Computed values

MoNbW in Fmm2
functional: DFT-LDA
formation energy per atom: -0.07 eV atom⁻¹

MgCdZn2Te4 in P3m1, 2 + 2 superlattice
functional: GGA-PBEsol
formation energy per atom: -0.48 eV atom⁻¹

ordered LaBr₁.₅Cl₁.₅ in P6̄, superlattice, 3/3 stacking
functional: MACE-MPA-0 (machine-learned potential)
formation energy per atom: -2.38 eV atom⁻¹

Cd2SiGeN4 in P3m1, 1 + 1 superlattice
functional: PET-MAD-S 1.6 (machine-learned potential)
formation energy per atom: -0.01 eV atom⁻¹

GeSe₂ (germanium(IV) selenide), 2D form
functional: PBE+D3(BJ)
formation energy per atom: -0.08 eV atom⁻¹

GaS (gallium monosulfide), 2D form
functional: rev-vdW-DF2
formation energy per atom: -0.70 eV atom⁻¹

ReSe₄W in P6̄m2
functional: r²SCAN+rVV10
remark: doubtful: it includes the strain energy of another functional's geometry
formation energy per atom: -0.34 eV atom⁻¹

CuAu-ordered Ga₀.₅In₀.₅Sb
functional: GGA-PBEsol
remark: doubtful: it includes the strain energy of another functional's geometry
formation energy per atom: -0.08 eV atom⁻¹